We ran DFT (r2SCAN) on Ga4Pd3ScLa2 (#115) and found that its nearest-neighbour Pd–Ga distance is 2.51 angstrom, its nearest-neighbour Sc–Ga distance is 2.75 angstrom and its nearest-neighbour La–Ga distance is 3.27 angstrom. We ran DFT (r2SCAN) on Ca3MgNi14 (R3m) and found that its partial DOS of Ca 3d states at E_F per eV and Ca atom is 0.15 and its partial DOS of Ni 3d states at E_F per eV and Ni atom is 0.74. When La5Ge6 (#65) is calculated with DFT (r2SCAN), the occupation n_4p per Ge atom is 2.7 and the Ge 4p-band center vs. E_F (occupied states) is -2.69 eV. We ran r2SCAN shifted to the HSE06 gap on CeNa3F7 (#8) and found that its n_∞ is 1.46, its electronic contribution to the dielectric constant is 2.14, its n at 589 nm is 1.48, its long-wavelength Δn is 0.029, its birefringence (λ = 589 nm) is 0.031 and its Abbe coefficient is 36.